Within B1WC, Cd6Te5Se (space group P31m) is found to have a calculated electronic band gap of 1.43 eV.
Within HSE06, Ti2ZrZn3N6 (space group P31m) is found to have a calculated electronic band gap of 2.52 eV.